Compound; Symmetry; Functional; Formation energy [eV per atom]
hexagonal intermetallic Ir2Sn3; P63/mmc, No. 194; r²SCAN; -0.3
rhombohedral bismuth selenide (Bi10Se3); R-3m, No. 166; r2SCAN+rVV10; -0.2